compound & symmetry & case & theory & remark & result & experimental value \\
\hline
Mo3Al & Pm-3n & - & r2SCAN & - & unit cell dimension a 4.947 Å & a = 4.95 Å (A15) \\
the reaction CH3CH2OH* → CH2CH2OH* + H* on Mo(110) precovered with 10.7 O per nm² & - & 1.12 nm² cell & harmonic transition-state theory on rev-vdW-DF2 & this method missed its lab check on clean surfaces' barriers; the layer has a lower arrangement that the search missed; the layer rearranges into a higher form than its reference, and a lower one may exist; any barrier to entering the layer is left out & log10 γ (reaction probability per gas-phase collision with the surface, no blocking by the layer, 300 °C) -3.0 & - \\
GaAs (gallium monoarsenide) & No. 216 & antisite defect Ga_As in the Ga-type core of the 90° Lomer dislocation, Burgers vector 1/2⟨110⟩, line along ⟨110⟩, glide plane (001), core structure: 5/7 ring, one defect per 16.0 Å of line & r2SCAN & this method missed its lab check in Si; may be much too strong, as the cell's other dislocations add to the shear; the clean dislocation would itself be charged; the crystal between the cell's cores is strongly sheared & E_bind to the dislocation, positive when bound, EF at 47% of Eg from the valence band maximum, q_core = 0 and q_bulk = -1 0.71 eV & - \\
Mg substituting for Co at the coincidence interface of Si-terminated CoSi2(111) with Ta-terminated WC-type TaN(0001) & - & one solute atom per 0.86 nm², matched at 7:12 surface cells, rotated by 10.9°, TaN strained by -2.2% and -2.2% & r2SCAN & not checked against measurements; an idealized interface, with no sites tried inside the TaN; the conductor would break within itself first & free-surface segregation energy from its most stable form, off the lattice sites beside an empty Co site, in bulk CoSi2 (negative if bound) (solute on the CoSi2 fracture surface) -2.82 eV & - \\
aqueous cleavage of the Ge-Si bond of Ge(OH)-Si at a corner of a ten-atom cage cut from silicon and capped with H, as on a (111) face, with Si elsewhere (a cluster model of SiGe) by HF2⁻ & - & 3 further explicit waters, etchant at 1 mol/L, direct path with no adduct & r²SCAN-D4/SMD//B3LYP-D4 & this method missed its lab check; the change with temperature is unreliable; a lower path may exist; ωB97M-V's barriers for Ge and SiGe are far above those from measured etch rates & per-bond log10 TST rate (rate in s⁻¹) for 1 M etchant at T = 80 °C -8.5 & - \\
cubic diindium trioxide & - & Cd_In defect, charge +1, spin 1, on the In site with 6 O at a mean 2.19 Å, about C2 symmetry, nucleus: Cd with 6 O at 2.15 to 2.36 Å, part of the defect, 2.34 Å from the atom with the most spin & PBEsol on HSE06 geometries & a lower, rearranged state exists & Voronoi spin population of the atom 0.111 electrons & - \\
Ti5Si3 & P63/mcm & (0001) surface, Mn5Si3-type structure, 15.3 Å slab, relaxed in the 1×1 cell, cut between atomic planes 1.28 Å apart, with Ti outermost on one side and Ti and Si on the other, on the side cut with Ti and Si outermost, for the outermost Si atom & r2SCAN & r2SCAN probably overstates the clean faces' magnetism & out-of-plane displacement Δz from the bulk site (positive outward) 0.00 Å; in-plane displacement from the bulk position 0.03 Å; net Bader charge -1.55 e; shortest silicon-titanium distance 2.541 Å; site-resolved magnetic moment 0.03 Bohr magnetons & - \\
alpha-Al2O3 & R-3c & La on Al's site next to Zr on Al's site, charge -1, spin 1, about C1 symmetry, nucleus: Zr with 6 O at 2.08 to 2.24 Å, part of the defect and with the most spin & PBEsol on HSE06 geometries & hardly checked against measurements for such a metal; the orbital term is left out, and may be large; the isotropic part lacks core polarization & axial hyperfine parameter b of ⁹¹Zr (defined by A∥ = a + 2b) -13.0 MHz & - \\
perovskite BaZrO3:Zn,Nb (1 Zn_Zr + 2 Nb_Zr per 8 f.u.) & - & lowest arrangement found, stress-free, space group P4/m, pseudocubic axes a ≤ b ≤ c, single domain at 0 K and fixed strain & PBEsol & the same calculation in r2SCAN+rVV10 missed its lab check & orientationally averaged static dielectric constant 81.5; static k-value in the a direction 72.1; zero-frequency dielectric constant for E ∥ b 86.2; c-axis static κ 86.2 & - \\
bare β-Ga2O3(010) & - & surface O atom (bonded to 2 Ga, and to Hf of the adsorbate; 0.1 Å below the adsorbate-free surface's top heavy atom) beside intact adsorbed HfCl4, coverage 0.73 per nm² & PBEsol ΔSCF on r²SCAN+rVV10 geometries & its lab check passed, but had no case like this; the surface is metastable, as it has a lower form; at best metastable, as a reacted form is lower; a bond of the surface opens & O 1s binding energy (referenced to the vacuum level of the adsorbate-free surface, calibrated to one measured line) 536.84 eV; oxygen 1s core-electron binding energy shift (ΔCEBE) from the same level in the substrate 0.42 eV & - \\
zinc-blende boron nitride & - & Mg_B-S_N pair, charge 0 & r2SCAN & such values missed their lab check & average change in nitrogen 1s binding energy from its perfect-crystal value for 3 atoms 2.1 Å from the defect center (initial-state approximation) -1.70 eV; average change in nitrogen 1s binding energy from its perfect-crystal value for 2 atoms 2.9 Å from the defect center (initial-state approximation) 0.12 eV; average change in nitrogen 1s binding energy from its perfect-crystal value for 3 atoms 3.4 Å from the defect center (initial-state approximation) 0.29 eV & - \\
interstitial hydrogen in amorphous indium magnesium oxide (In:Mg = 5:1) & - & charge -1, with H bonded to In at 1.78 Å, In at 1.88 Å, and 2.28 Å from the nearest O & r2SCAN & a learned potential made the glass; this method's wavenumbers just missed their lab check & frequency of the highest harmonic H mode 1789 cm^-1; H Bader charge -0.41 e & - \\
O diffusion along the coincidence interface of Mo(110) with N-terminated WC-type TaN(0001) & - & matched at 15:14 surface cells, rotated by 0.4°, TaN strained by 1.4% and -0.7% & RPBE & the same calculation in r2SCAN missed its lab check; an idealized interface; metastable, as the host can rebuild around the defect & E(O_i) − E(most stable O state there) 0.00 eV & - \\
gas-phase protolysis Ni(dmap)2 + CH3OH → Ni(CH3O)(dmap) + Hdmap & - & Hdmap: 1-dimethylamino-2-propanol, dmap: 1-dimethylamino-2-propoxide & ωB97M-V//ωB97X-D3(BJ) (ωB97X-V for some structures) & this method missed its lab check on activation energies; the saddle lies below the separated products & ΔH‡ (298 K, triplet path, vs. separated reactants) -37.8 kJ/mol & - \\
reaction Ru(tmm)(CO)3* → Ru(CO)3* + tmm* on Ru(10-15) precovered with 8.9 NH per nm² & - & 1.69 nm² cell, tmm: trimethylenemethane & harmonic transition-state theory on r²SCAN+rVV10//rev-vdW-DF2 & the same calculation in rev-vdW-DF2 missed its lab check on clean surfaces' barriers; no saddle, as the path falls straight to the products; may be too fast, as any rise to the separated fragments isn't counted & log10 of the forward rate constant in s⁻¹ at 200 °C 13.0; log10 of the forward rate constant in s⁻¹ at 300 °C 13.1; log10 of the forward rate constant in s⁻¹ at 400 °C 13.1; log10 γ (reaction probability per gas-phase collision with the surface, no blocking by the layer, 300 °C) 0.0 & - \\
the aqueous equilibrium [Pt(C2H8N2)(H2O)2]²⁺ + C2H8N2 ⇌ [Pt(C2H8N2)2]²⁺ + 2 H2O & - & ligand, in any protonation state: ethylenediamine & ωB97M-V/C-PCM//B3LYP-D4 with no outer waters & the same calculation in ωB97M-V/SMD missed its lab check & lg K for complex formation at 25 °C 32.8 & - \\
gaseous Ir(MeCp)(chd) & - & name: (1,3-cyclohexadiene)(methylcyclopentadienyl)iridium & G0W0@ωB97X-D3(BJ)//ωB97X-D3(BJ) & not checked against measurements & EB of occupied level 1 (numbered from the HOMO, degenerate levels grouped) 7.2 eV; EB of occupied level 2 (numbered from the HOMO, degenerate levels grouped) 7.8 eV; EB of occupied level 3 (numbered from the HOMO, degenerate levels grouped) 8.0 eV; EB of occupied level 4 (numbered from the HOMO, degenerate levels grouped) 8.3 eV; EB of occupied level 5 (numbered from the HOMO, degenerate levels grouped) 10.1 eV; EB of occupied level 6 (numbered from the HOMO, degenerate levels grouped) 10.6 eV & - \\
amorphous In-Ga-Zn oxide (In:Ga:Zn = 2:1:3) & - & O atom (bonded to 4 Zn; 3.29 Å from the defect) at interstitial H (charge -1; as a hydroxyl; nearest metals Zn at 2.3 Å, In at 2.5 Å, Zn at 2.6 Å, In at 2.8 Å and In at 2.8 Å) & LAK on r²SCAN geometries & such values missed their lab check; a learned potential made the glass; it may ionize in a larger cell; metals trap two of the electrons, and in HSE06 such forms are almost never as stable as charge +1 & ¹⁷O quadrupole coupling C_Q (eQV_zz/h) -2.71 MHz & - \\
MgZnSe2 & P-4m2 & Re on Mg's site, an ordered alloy & DD-RSH-CAM & a further charge may be stable & maximum stable charge state 3 e; minimum stable charge q_min 0.00 e & - \\
baddeleyite (zirconium(IV) oxide) & - & F_O-F_i pair, charge -1, spin 1/2, on the O site with 3 Zr at a mean 2.09 Å, about C1 symmetry, nucleus: Zr with 6 O at 2.13 to 2.30 Å and 2 F at 2.31 to 2.52 Å, with the most spin & HSE06 & not checked against measurements & e²qQ/h (⁹¹Zr) 43.6 MHz; asymmetry of the EFG tensor 0.68 & - \\
HfO2 (hafnium(IV) oxide) & No. 29 & In_Hf defect, net spin 1 μB at charge 0 and 0 μB at charge -1 & HISS & the same atoms are lower as another defect; such values missed their lab check & free-to-bound emission linewidth at 0 K (electron capture in charge state 0) 0.54 eV & - \\
transition state of the gas-phase ligand exchange Ir(CH2CHCHCH2)Cp + AlCl3 → Ir(CH2CHCHCH2)Cl + AlCpCl2 & - & singlet path, step 1 of 2 & ωB97X-D3(BJ) & - & length of the Ir–C bond that is cleaved in the reaction 2.16 Å; iridium-carbon bond order from Mayer analysis for the bond that the reaction breaks 1.40; length of the Al–Cl bond that is cleaved in the reaction 2.15 Å; aluminum-chlorine bond order from Mayer analysis for the bond that the reaction breaks 1.00; Ir–Cl separation for the bond created by the reaction 2.91 Å; MBO(Ir–Cl) for the bond formed during the reaction 0.16 & - \\
a-InGaO (In:Ga = 1:5) & - & Ga atom (bonded to 5 O at 1.92 to 2.03 Å), defect-free, quenched sample 6 & HSE06 on r²SCAN geometries & such values missed their lab check; a learned potential made the glass; the sign means little, as η is near 1 & ⁷¹Ga C_Q 17.1 MHz & - \\
gas-phase dissociative ionization e⁻ + NiH(dmamp) → NiH⁺ + dmamp + 2 e⁻ & - & dmamp: 1-dimethylamino-2-methyl-2-propoxo & ωB97M-V//ωB97X-D3(BJ) & not checked against measurements & thermochemical threshold at 0 K 12.19 eV & - \\